Compound & System & Theory & Remark & Oxygen-17 quadrupolar coupling C_Q [MHz] \\
\hline
InGaZnO$_4$ (amorphous, low density, 4.75 g/cm³) & O atom (bonded to 2 In, 1 Ga and 1 Zn; 3.13 Å from the defect) at an O vacancy (charge +2; the missing O was bonded to 2 In and 1 Zn; nearest metals In at 2.2 Å, Zn at 2.3 Å, In at 2.4 Å, Ga at 3.2 Å and In at 3.5 Å) & LAK on r²SCAN geometries & such values missed their lab check; a learned potential made the glass; includes a lasting rearrangement of the glass & 2.99 \\